TiNb5 (space group C2/m); WC; computed band gap: 0.00 eV
Cs2K2OIBr (space group I4mm), keeping the Cs2Rb2OIBr lattice; evGW0@PBEsol; computed band gap: 3.07 eV